compound; symmetry; case; method; remark; equilibrium activation energy of diffusion by Hf vacancies, from its most stable site (Hf-rich) [eV]; equilibrium activation energy of diffusion by Hf vacancies, from its most stable site (B-rich) [eV]
hexagonal HfB2; P6/mmm; Ni solute, rich limits set by the pure elements or spontaneous vacancies, ignoring other compounds; PBEsol on r2SCAN geometries; "the same calculation in r2SCAN missed its lab check; may not be converged with the cell's size; this route is in doubt"; 14.02; 6.58